First-principles data

- P21/c monoclinic phase of Hf0.75Zr0.25O2 with Ti dopants occupying 6.25% of cation sites, cell and ions relaxed to zero stress, single Hf23Zr7Ti2O64 SQS cell: r²SCAN+rVV10 mean Bader charge of Ti 2.35 e, mean Bader charge of Hf 2.72 e, mean Bader charge of Zr 2.68 e, mean Bader charge of O -1.35 e
- antipolar orthorhombic (Pbca) HfO2 with Ti on 12.5% of the cation sites, clamped to the polar phase's (111) plane at -2% biaxial strain, in its own lowest orientation, one quasi-random Hf28Ti4O64 cell: r²SCAN+rVV10 mean Bader charge of Ti 2.36 e, mean Bader charge of Hf 2.72 e, mean Bader charge of O -1.34 e